Calculated properties

## free-standing (001) slab of monoclinic (P21/c) HfO2 with 6 cation layers, 2×1 lateral cell (53 Å²), no adsorbates, 2 substitutional Nd at Hf sites and 1 V_O, dopants in the subsurface cation layer
LDA on r2SCAN+rVV10 geometries results
remark: not checked against measurements
Nd solution energy with hexagonal Nd2O3 as source and monoclinic HfO2 as sink: 0.542 eV per Nd
vacuum-level offset of the doped film minus that of the undoped film (dopant-side face relative to the opposite face): -0.95 eV